Simulation summary

SevenNet-0 (machine-learned potential) predicts that Ce2 In1 O2 [I4/mmm, no. 139] has an elastic constant C44 of 37.44 GPa, a Poisson's ratio (Hill average) of 0.285, a longitudinal speed of sound in a polycrystal of 4.250 km/s, a transverse speed of sound in a polycrystal of 2.332 km/s and an elastic Debye temperature of 280.0 K.
SevenNet-0 (machine-learned potential) predicts that ordered In1.5Al0.5O3 [R3, no. 146] has an elastic constant C44 of 59.82 GPa, a Poisson's ratio (Hill average) of 0.323, a longitudinal speed of sound in a polycrystal of 6.167 km/s, a transverse speed of sound in a polycrystal of 3.151 km/s and an elastic Debye temperature of 458.9 K.
MACE-MPA-0 (machine-learned potential) gives Bi3 Fe3 S8 [R-3m, no. 166] an elastic constant C44 of 24.76 GPa.
MACE-MPA-0 (machine-learned potential) predicts that ordered Ga0.5In0.5AlO3 [P-3m1, no. 164] has an elastic constant C44 of 118.6 GPa, a Poisson's ratio (Hill average) of 0.295, a longitudinal speed of sound in a polycrystal of 7.625 km/s, a transverse speed of sound in a polycrystal of 4.114 km/s and an elastic Debye temperature of 623.6 K.